formula, case, functional, remark, Fermi-level-independent charge state within the band gap of Si [e]
silicon dangling bond back-bonded to three oxygen atoms near the interface of SiO₂ with Si(111), "d_int = 4.8 Å (in a-SiO₂, from interface #2)", TASK, one site in one model; shallow levels aren't counted, 0.00
F-terminated Si dangling bond (Si2O≡Si-F) near the HfO₂/Si(001) interface, "0.6 Å inside the Si from interface 2, where its bottom (001) surface meets HfO₂", HISS, one site in one model; shallow levels aren't counted; a lower structure may be missing, 0.00
interstitial O near the interfaces of the HfO₂/SiO₂/Si(110) structure, "0.7 Å into the amorphous SiO2 from interface 3, the second interface of SiO2 with HfO2, bonded to 1 Hf + 1 O at charge 0, bonded to 3 Hf at charge -2", r2SCAN, one site in one model; shallow levels aren't counted; the defect moves or rebonds away from this site; its depth differs with its charge, -2
two-Si-backed N dangling-bond trap near the Si₃N₄-on-Si(001) interface, "d_int = 4.4 Å (in a-Si₃N₄, from interface #1)", r2SCAN, one site in one model; shallow levels aren't counted, -1
H-terminated Si dangling bond (Si2O≡Si-H) near the Al₂O₃/Si(001) interface, "0.6 Å beneath the top (001) surface of Si in contact with Al₂O₃, interface 1", r2SCAN, one site in one model; shallow levels aren't counted; a lower structure may be missing, 0.00
Si4O5N2 on Si(001), "Si dangling bond (backed by three Si, a model of the Pb1 centre) with added F near the interface, 1.1 Å into the Si from interface 2", r2SCAN, one site in one model; shallow levels aren't counted; a lower structure may be missing, 0.00